Simulation summary

(110) NiSc<sub>2</sub>Ge<sub>6</sub> surface (No. 64), NM calculation / r²SCAN+rVV10 / γ<sub>surf</sub> 1.40 J m⁻²
LuCuO2 (P63/mmc), (10-10) surface / r²SCAN / γ<sub>surf</sub> 0.93 J m⁻²
(10-10) V<sub>3</sub>Sr<sub>5</sub>O<sub>13</sub> surface (No. 174) / r²SCAN / γ<sub>surf</sub> 0.73 J m⁻²
(001) CdIr<sub>5</sub>NiMgB<sub>2</sub> surface (No. 10), NM calculation / r²SCAN / γ<sub>surf</sub> 2.01 J m⁻²
La2RuVO6 (P21/c), (11-2) surface / r²SCAN / γ<sub>surf</sub> 1.31 J m⁻²
Li3La3RuPd2 (P-62m), (10-12) surface / r²SCAN+rVV10 / γ<sub>surf</sub> 0.90 J m⁻²
Ca3MgS4 (Pm-3m), (310) surface / r²SCAN+rVV10 / γ<sub>surf</sub> 0.78 J m⁻²
(100) NiLa<sub>4</sub>Li surface (No. 216), NM calculation / r²SCAN / γ<sub>surf</sub> 0.78 J m⁻²
(10-11) Sr<sub>2</sub>LiAsSe surface (No. 194) / r²SCAN+rVV10 (remark: may be polar) / γ<sub>surf</sub> 0.93 J m⁻²
Mn3Fe3BP2 (P-62m), (11-21) surface / r²SCAN / γ<sub>surf</sub> 1.88 J m⁻²
(10-12) GaScS<sub>3</sub> surface (No. 159) / r²SCAN+rVV10 (remark: perhaps lowered by a distortion) / γ<sub>surf</sub> 0.78 J m⁻²
(21-30) Li<sub>8</sub>GeO<sub>6</sub> surface (No. 185) / r²SCAN / γ<sub>surf</sub> 1.07 J m⁻²